First-principles data

* tetragonal (P42/nmc) Hf₀.₅Zr₀.₅O₂ co-doped with 6.25 at.% Al and 6.25 at.% Ta (cation basis), clamped to the polar phase's (001) plane at -2% biaxial strain, in its own lowest orientation, one quasi-random Hf14Zr14Al2Ta2O64 cell: r2SCAN+rVV10 (remark: this method missed its lab check; the tetragonal cell is distorted, and is tetragonal only on average) energy relative to the polar Pca21 film 14.7 meV per formula unit
* a-InGaZnO (In:Ga:Zn = 2:3:1), O atom (bonded to 1 In and 2 Ga; 3.72 Å from the defect) at interstitial H (charge +1; as a hydroxyl; nearest metals Ga at 2.4 Å, Ga at 2.5 Å, Ga at 3.2 Å, Ga at 3.2 Å and In at 3.5 Å): HSE06 on r2SCAN geometries (remark: such values missed their lab check; a learned potential made the glass; includes a lasting rearrangement of the glass) quadrupole coupling C_Q of ¹⁷O 6.14 MHz